First-principles data

r2SCAN+rVV10 run on Rb2SrInSb2 (Ibam) finished: wavelength of the reflectance dip = 530 nm, minimum reflectance of the dip = 28 %
r²SCAN run on Sr3Zn4In2 (C2/m) finished: wavelength of the reflectance dip = 410 nm, minimum reflectance of the dip = 40 %
r²SCAN run on Ba4AgBi3O12 (Im-3m) finished: wavelength of the reflectance dip = 700 nm, minimum reflectance of the dip = 16 %
r²SCAN run on ScPtCu4 (F-43m) finished: wavelength of the reflectance dip = 620 nm, minimum reflectance of the dip = 46 %
r²SCAN run on Ta3RuRh2 (Imma) finished: wavelength of the reflectance dip = 690 nm, minimum reflectance of the dip = 49 %
r²SCAN run on Ti5Ir6Cu (Immm) finished: wavelength of the reflectance dip = 510 nm, minimum reflectance of the dip = 55 %
r2SCAN+rVV10 run on VSiTe (P4/nmm) finished: wavelength of the reflectance dip = 420 nm, minimum reflectance of the dip = 41 %
r²SCAN run on Ce2RhIr (P21/m) finished: wavelength of the reflectance dip = 720 nm, minimum reflectance of the dip = 53 %
r²SCAN run on BaMgAg2In2 (P-3m1) finished: wavelength of the reflectance dip = 570 nm, minimum reflectance of the dip = 47 %
r²SCAN run on Y3Zn2In9 (Immm) finished: wavelength of the reflectance dip = 520 nm, minimum reflectance of the dip = 64 %
r²SCAN run on ZrAgZn10 (Pmmm) finished: wavelength of the reflectance dip = 660 nm, minimum reflectance of the dip = 51 %
r²SCAN run on VCo5Ga2 (I4/mmm) finished: wavelength of the reflectance dip = 560 nm, minimum reflectance of the dip = 56 %
r²SCAN run on Zr4ZnAl (I422) finished: wavelength of the reflectance dip = 650 nm, minimum reflectance of the dip = 58 %
r²SCAN run on Ti2FePt (P4/mmm) finished: wavelength of the reflectance dip = 490 nm, minimum reflectance of the dip = 46 %
r²SCAN run on Sr3In7Ga2 (Cmmm) finished: wavelength of the reflectance dip = 390 nm, minimum reflectance of the dip = 59 %
r²SCAN run on Sr3AuGa3Ge2 (P-62m) finished: wavelength of the reflectance dip = 420 nm, minimum reflectance of the dip = 52 %
r²SCAN run on YAuGe (P-62m) finished: wavelength of the reflectance dip = 540 nm, minimum reflectance of the dip = 48 %
r²SCAN run on La3Mg2Ag (Cmmm) finished: wavelength of the reflectance dip = 570 nm, minimum reflectance of the dip = 55 %
r²SCAN run on La2Pd7Al12 (P-6) finished: wavelength of the reflectance dip = 450 nm, minimum reflectance of the dip = 48 %
r²SCAN run on NbSn2 (P6222) finished: wavelength of the reflectance dip = 400 nm, minimum reflectance of the dip = 48 %
r²SCAN run on Zr4CN (I41md) finished: wavelength of the reflectance dip = 400 nm, minimum reflectance of the dip = 37 %
r²SCAN run on CuSb2S4 (Fd-3m) finished: wavelength of the reflectance dip = 510 nm, minimum reflectance of the dip = 37 %
r²SCAN run on YZr4Rh5 (P4/mmm) finished: wavelength of the reflectance dip = 480 nm, minimum reflectance of the dip = 35 %
r²SCAN run on Mg6Ni5 (Immm) finished: wavelength of the reflectance dip = 480 nm, minimum reflectance of the dip = 42 %